When Si_O in cubic Y2O3 is calculated with HSE06 (remark: a charge may not be stable; the host's gap may be too narrow), the transition level above valence band (+5/+4) is 2.21 eV and the transition level below conduction band (+5/+4) is 3.44 eV.
We ran r²SCAN on C on O's site in monoclinic HfO2 (space group P21/c) (in its lowest form at each charge) (remark: not checked against measurements) and found that its transition level above valence band (+3/+1) is 2.06 eV, its pressure coefficient of the transition level's height above the valence band (+3/+1) is 13 meV/GPa and its pressure coefficient of the transition level's depth below the conduction band (+3/+1) is -8 meV/GPa.
We ran r²SCAN on Ta_i in Si-I (total magnetization (μB): 3 for q = +2, 2 for q = +1) (remark: the spin is unsure; this method missed its lab check) and found that its transition level above valence band (+2/+1) is 0.03 eV and its transition level below conduction band (+2/+1) is 0.74 eV. In the lab, Si (Fd-3m) shows a defect level above the valence band of 0.19 eV (single crystal, for Ta, double donor, interstitial Ta, DLTS) and a defect level above the valence band of 0.19 eV (for Ta, double donor, probably interstitial).
We ran DD-RSH-CAM on Zr_Ta in B-Ta2O5 (remark: less sure for a partly filled d or f shell; a charge may not be stable; this method missed its lab check) and found that its transition level above valence band (+1/0) is 1.58 eV, its transition level below conduction band (+1/0) is 4.08 eV, its transition level above valence band (0/-1) is 1.69 eV and its transition level below conduction band (0/-1) is 3.96 eV.